Calculated properties

| compound | case | functional | remark | transition level above valence band of 4H-SiC (+2/+1) [eV] |
|---|---|---|---|---|
| interstitial C near the interface of SiO2 on 4H-SiC(1-100) | 1.1 Å into the amorphous SiO2 from interface 1, bonded to 1 C + 1 O at charge +2, bonded to 1 O + 2 Si at charge -2 | TASK | one site in one model; one charge is only metastable; includes a wider rearrangement of the stack; its rebonding leaves an atom further out short of a bond; the defect moves or rebonds away from this site; its depth differs with its charge; the same calculation in HSE06 missed its lab check | -0.55 |